Simulation summary

According to r2SCAN on HSE06 geometries, the N$_{\mathrm{i}}$ defect in β-trisilicon tetranitride [P6$_3$/m] (charge +2, spin 1/2, about Cs symmetry, nucleus: N with 3 Si at 1.68 to 1.76 Å, 3.35 Å from the atom with the most spin, mean of 2 alike) has an e²Qq/h (¹⁴N) of -1.92 MHz and a site spin magnetisation (Voronoi-cell integration) of 0.026 electrons. At the r2SCAN on HSE06 geometries level, the H$_{\mathrm{i}}$–Vac$_{\mathrm{N}}$ complex in wurtzite aluminium nitride [P6$_3$mc] (charge +1, spin 1/2, about C1 symmetry, nucleus: N with 4 Al at 1.85 to 1.90 Å, 1.85 Å from the atom with the most spin, mean of 2 alike) (remark: this charge is never the stable one; the sign means little, as η is near 1) shows an e²Qq/h (¹⁴N) of 0.17 MHz.